Calculated properties

At the optB86b-vdW level, a 4-layer stack of MoS2 in AbA BcB CaC AbA stacking (sites lettered from the bottom, anions in capitals) (remark: not checked against measurements) shows an interplanar spacing across the van der Waals gap between layers 1 and 2 from the bottom of 3.036 Å, an interplanar spacing across the van der Waals gap between layers 2 and 3 from the bottom of 3.035 Å and an interplanar spacing across the van der Waals gap between layers 3 and 4 from the bottom of 3.036 Å.
According to rev-vdW-DF2, a 5-layer stack of WSe2 in AbA BaB CbC BcB CbC stacking (sites lettered from the bottom, anions in capitals) (remark: not checked against measurements) has an interplanar spacing across the van der Waals gap between layers 1 and 2 from the bottom of 3.177 Å, an interplanar spacing across the van der Waals gap between layers 2 and 3 from the bottom of 3.187 Å, an interplanar spacing across the van der Waals gap between layers 3 and 4 from the bottom of 3.179 Å and an interplanar spacing across the van der Waals gap between layers 4 and 5 from the bottom of 3.178 Å.
At the optB86b-vdW level, a 4-layer stack of BN in Ab Ba Ac Ca stacking (atomic planes listed from the bottom, A/B/C for anions and a/b/c for cations) (remark: not checked against measurements) shows an interplanar spacing across the van der Waals gap between layers 1 and 2 from the bottom of 3.271 Å, an interplanar spacing across the van der Waals gap between layers 2 and 3 from the bottom of 3.248 Å and an interplanar spacing across the van der Waals gap between layers 3 and 4 from the bottom of 3.275 Å.
At the optB86b-vdW level, a van der Waals stack of 4 WS2 monolayers arranged as AbA/BcB/CbC/BaB (atomic planes listed from the bottom, A/B/C for anions and a/b/c for cations) (remark: not checked against measurements) shows an interplanar spacing across the van der Waals gap between layers 1 and 2 from the bottom of 3.066 Å, an interplanar spacing across the van der Waals gap between layers 2 and 3 from the bottom of 3.072 Å and an interplanar spacing across the van der Waals gap between layers 3 and 4 from the bottom of 3.067 Å.